Compound & Symmetry & System & Method & Remark & Surface energy [J m⁻²] \\
\hline
tetragonal Sc$_{2}$GeO$_{2}$ & I4/mmm, No. 139 & (102)-oriented surface & DFT (r2SCAN) & perhaps lowered by a distortion & 0.6 \\
delafossite CuAlO2 & R-3m & (01-12) surface & r²SCAN+rVV10 & - & 1.3 \\
cubic Y$_{3}$MgN & Pm$\bar{3}$m, No. 221 & (210)-oriented surface & DFT (r2SCAN) & - & 1.3 \\
hexagonal Sc$_{3}$AlN$_{2}$ & P6$_{3}$/mmc, No. 194 & (0001)-oriented surface & DFT (r2SCAN) & - & 1.8 \\
orthorhombic molybdenum nickel boride & Immm, No. 71 & (112)-oriented surface, spin polarization neglected & DFT (r2SCAN) & - & 3.1 \\
tetragonal In$_{8}$Se & I4/mmm, No. 139 & (301)-oriented surface & DFT (r2SCAN) & - & 0.2 \\
Zr6C2O & Pnnm & (110) surface & DFT (r2SCAN) & - & 2.0 \\
triclinic Fe$_{9}$Ga$_{7}$O$_{24}$ & P1, No. 1 & (01$\bar{1}$)-oriented surface & r²SCAN+U & may be polar & 1.2 \\
hexagonal Zr$_{5}$Sn$_{3}$O & P6$_{3}$/mcm, No. 193 & (0001)-oriented surface & r²SCAN+rVV10 & - & 1.6 \\
tetragonal Li$_{2}$CaGeSe$_{4}$ & I$\bar{4}$2m, No. 121 & (110)-oriented surface & r²SCAN+rVV10 & - & 0.5 \\
scheelite-type yttrium orthovanadate & - & (114)-oriented surface & DFT (r2SCAN) & - & 1.0 \\
orthorhombic Sc$_{5}$Ga$_{2}$Sb & Cmcm, No. 63 & (112)-oriented surface & r²SCAN+rVV10 & - & 1.4 \\
monoclinic PbBiO(AsO$_{4}$) & C2/m, No. 12 & (11$\bar{1}$)-oriented surface & DFT (r2SCAN) & - & 0.3 \\
cubic ThMg$_{16}$Al$_{12}$ & I$\bar{4}$3m, No. 217 & (411)-oriented surface & DFT (r2SCAN) & - & 0.8 \\
trigonal Mg$_{7}$Zn$_{4}$SnO$_{12}$ & P3m1, No. 156 & (10$\bar{1}$1)-oriented surface & DFT (r2SCAN) & - & 0.5 \\
La3Ga4 & R-3 & (41-50) surface & DFT (r2SCAN) & - & 0.9 \\
cubic V$_{6}$IrAl & Pm$\bar{3}$, No. 200 & (210)-oriented surface & DFT (r2SCAN) & - & 2.9 \\
FeB-type lanthanum monosilicide & Pnma, No. 62 & (210)-oriented surface & DFT (r2SCAN) & - & 0.9 \\
B2 Ni3 Zn1 & #12 & (001) slab, spin-paired calculation & DFT (r2SCAN) & - & 1.9 \\
Ta2N & P42/mnm & (301) surface & DFT (r2SCAN) & - & 2.8 \\
tetragonal BaCu$_{6}$As$_{2}$ & P4/mmm, No. 123 & (001)-oriented surface, terminated at a different atomic plane & DFT (r2SCAN) & - & 1.0 \\
tetragonal K$_{2}$HgO$_{2}$ & I4/mmm, No. 139 & (211)-oriented surface & DFT (r2SCAN) & - & 0.3 \\
tetragonal LiY$_{4}$Zn$_{3}$ & I4/mmm, No. 139 & (001)-oriented surface & DFT (r2SCAN) & - & 1.0 \\
orthorhombic GaAlN$_{2}$ & Pna2$_{1}$, No. 33 & (320)-oriented surface & r²SCAN+rVV10 & - & 2.5 \\